Calculated properties

Calculations on AgPO$_{3}$ (silver metaphosphate) in C2/m with r2SCAN yield a CBM effective mass of 0.45 m_0.
With PBEsol+U, we obtain for Be$_{3}$ZnS$_{3}$Te in R3m a CBM effective mass of 0.34 m_0.